Crystal	Space group	Method	CBM effective mass [mₑ]
NaGeP	P63mc, no. 186	r²SCAN-L	0.29